Calculated properties

wurtzite zinc(II) oxide [No. 186], Cu_{Zn}-Sn_{Zn} complex, defect charge +2, electron spin 1/2, point symmetry ~C1 by PBEsol on HSE06 geometries → net spin magnetization summed over all Cu sites 0.55 electrons, net spin magnetization summed over all O sites 0.39 electrons, net spin magnetization summed over all Sn sites 0.00 electrons, net spin magnetization summed over all Zn sites 0.06 electrons